Calculated properties

r²SCAN run on SrHfTeO6 in P312 finished: volume = 14.8 Å^3/atom